First-principles data

marcasite-type nickel diantimonide (010) surface, 12.8 Å slab | MACE-MPA-0 (machine-learned potential) | surface energy 0.60 J m⁻²
L10 PdPt in P4/mmm | r2SCAN+rVV10 | density of electronic states g(E) within roughly 0.2 eV on either side of the Fermi level 1.779 states/eV per atom | average vF 3.372 10⁵ m/s
Ba3TiO5 in I4/mcm, tetragonal | PBE | cell length a 7.424 Å | lattice constant c 11.98 Å | ρ_calc 5.430 g/cm³ | avg. NN distance rNN 2.245 Å | mean Ti–neighbor distance (4 nearest neighbors) 1.827 Å
C14 HfAl2 in P63/mmc, (10-10) surface, 13.6 Å film | r2SCAN+D3(BJ) | density of electronic states g(E) within roughly 0.2 eV on either side of the Fermi level 0.375 states/eV per atom
Ta2Nb2CN3 in P3m1, trigonal, neutral tantalum vacancy (next to 3 C and 3 N), 32-atom supercell, referenced to the pure elements | r2SCAN | formation enthalpy 3.96 eV
PdCd3 (111) surface in Pm-3m, cubic, 7.2 Å slab | vdW-DF-cx | calculated energy gap 0.00 eV
CsRbSnI6 in F-43m, cubic, aluminum at the tin position, 1 out of 4 | LDA (remark: doubtful: it includes the strain energy of another functional's geometry) | substitution energy E_sub -0.70 eV
Ti in Fm-3m, neutral B interstitial, 27-atom cell | PBE | density of electronic states g(E) within roughly 0.4 eV on either side of the Fermi level 1.548 states/eV per atom